Crystal	Space group	System	Theory	Conduction band minimum below the vacuum level [eV]
rhombohedral YLuO3	R3c	(11-20) surface plane, 5.7 Å film	WC	1.63